Computed values

Q: What does DFT-r2SCAN give for LaMg3Co (P21/m)?
A: The interband ε2 (0.5 eV) is 66, the interband ε2 (0.75 eV) is 69, the interband ε2 (1 eV) is 49, the interband ε2 (1.25 eV) is 37, the interband ε2 (1.5 eV) is 30 and the interband ε2 (2 eV) is 23.

Task: estimate the DFT-r2SCAN result for orthorhombic LaRu$_{2}$SiC (Cmcm, #63).
Answer: interband ε2 (0.5 eV) 59, interband ε2 (0.75 eV) 30, interband ε2 (1 eV) 26, interband ε2 (1.25 eV) 24, interband ε2 (1.5 eV) 22 and interband ε2 (2 eV) 19

Q: What does DFT-r2SCAN give for tetragonal NbIrAuZn (P4mm, #99)?
A: The interband ε2 (3 eV) is 15 and the interband ε2 (5 eV) is 11.

Q: What does DFT-r2SCAN give for orthorhombic LaRuAl$_{4}$ (Pmma, #51)?
A: The interband ε2 (0.5 eV) is 27, the interband ε2 (0.75 eV) is 19, the interband ε2 (1 eV) is 17, the interband ε2 (1.25 eV) is 22, the interband ε2 (1.5 eV) is 31 and the interband ε2 (2 eV) is 22.

Task: estimate the DFT-r2SCAN result for Zr2IrCu (P21/m).
Answer: interband ε2 (0.5 eV) 72, interband ε2 (0.75 eV) 58, interband ε2 (1 eV) 41, interband ε2 (1.25 eV) 33, interband ε2 (1.5 eV) 26 and interband ε2 (2 eV) 20

Task: estimate the DFT-r2SCAN result for Ca2Ga (Pnma).
Answer: interband ε2 (0.5 eV) 46, interband ε2 (0.75 eV) 30, interband ε2 (1 eV) 21, interband ε2 (1.25 eV) 18, interband ε2 (1.5 eV) 24 and interband ε2 (2 eV) 15

Task: estimate the DFT-r2SCAN result for orthorhombic ZrPdAl$_{2}$ (Pnma, #62).
Answer: interband ε2 (3 eV) 14 and interband ε2 (5 eV) 10

Q: What does DFT-r2SCAN give for Ni5AlSi2 (Pbam)?
A: The interband ε2 (0.5 eV) is 105, the interband ε2 (0.75 eV) is 36, the interband ε2 (1 eV) is 26, the interband ε2 (1.25 eV) is 22, the interband ε2 (1.5 eV) is 24 and the interband ε2 (2 eV) is 17.

Q: What does r2SCAN+rVV10 give for C (Fmmm)?
A: The interband ε2 (0.5 eV) is 15, the interband ε2 (0.75 eV) is 12, the interband ε2 (1 eV) is 9.7, the interband ε2 (1.25 eV) is 8.0, the interband ε2 (1.5 eV) is 6.9 and the interband ε2 (2 eV) is 5.7.

Task: estimate the DFT-r2SCAN result for tetragonal MgNi$_{4}$P$_{2}$ (P4$_{2}$/mnm, #136).
Answer: interband ε2 (3 eV) 10 and interband ε2 (5 eV) 5.9

Task: estimate the DFT-r2SCAN result for La2Ir3Si5 (Ibam).
Answer: interband ε2 (3 eV) 14 and interband ε2 (5 eV) 11

Q: What does DFT-r2SCAN give for orthorhombic SrIrAl$_{3}$ (Imma, #74)?
A: The interband ε2 (3 eV) is 16 and the interband ε2 (5 eV) is 6.6.

Task: estimate the DFT-r2SCAN result for cubic Nb$_{3}$Al$_{2}$N (P4$_{1}$32, #213).
Answer: interband ε2 (3 eV) 17 and interband ε2 (5 eV) 11

Task: estimate the DFT-r2SCAN result for monoclinic SrMg$_{11}$Cu (C2/m, #12).
Answer: interband ε2 (3 eV) 4.5 and interband ε2 (5 eV) 1.2

Task: estimate the DFT-r2SCAN result for tetragonal Y$_{3}$BC$_{3}$ (P4/mmm, #123).
Answer: interband ε2 (3 eV) 7.8 and interband ε2 (5 eV) 6.9

Q: What does DFT-r2SCAN give for orthorhombic Nb$_{2}$RhIr$_{5}$ (Pbam, #55)?
A: The interband ε2 (0.5 eV) is 18, the interband ε2 (0.75 eV) is 25, the interband ε2 (1 eV) is 37, the interband ε2 (1.25 eV) is 39, the interband ε2 (1.5 eV) is 27 and the interband ε2 (2 eV) is 46.